## monoclinic ordered LiIn0.5Al0.5Se0.5S1.5 [Cm]
r²SCAN+D3(BJ)-ATM results
mean electron mass: 0.28 electron masses

## orthorhombic ordered Hg0.25Zn0.75S0.5Se0.5 [Cmm2]
DFT-PBEsol results
mean electron mass: 0.09 electron masses

## rhombohedral Be3Zn2Se5 [R3m]
DFT-PBEsol results
mean electron mass: 0.37 electron masses

## LiZrRhGe [F-43m]
DFT-PBEsol results
remark: doubtful
mean electron mass: 5.28 electron masses

## Ti3N4 [C2/m]
TASK results
mean electron mass: 0.65 electron masses

## AgSr2Br5 [C2/c]
DFT-PBEsol results
mean electron mass: 0.31 electron masses

## orthorhombic ordered ZrSn0.5Ge0.5O4 [Cmmm]
DFT-PBEsol results
mean electron mass: 0.37 electron masses

## monoclinic Ag2LuGaSe2Te2 [C2]
r²SCAN+D3(BJ)-ATM results
mean electron mass: 0.22 electron masses

## AgCuAl2Te4 [I-42m]
DFT (r2SCAN) results
mean electron mass: 0.14 electron masses

## trigonal YAlWO6 [P312]
AK13 results
mean electron mass: 1.62 electron masses

## tetragonal Rb2CaMgSb2 [P-4m2]
r²SCAN+D3(BJ) results
mean electron mass: 0.19 electron masses

## trigonal Be6S5O [P31m]
rVV10 results
mean electron mass: 0.52 electron masses

## monoclinic K2CdPbO4 [P2/m]
mBJ results
mean electron mass: 0.55 electron masses

## orthorhombic GaAlPBi [Pmm2]
rMGGAC results
remark: doubtful
mean electron mass: 0.12 electron masses

## Sn2STeSe2 [Cm]
rVV10 results
mean electron mass: 0.41 electron masses

## monoclinic MgZnCdSeTe2 [C2]
rev-vdW-DF2 results
mean electron mass: 0.10 electron masses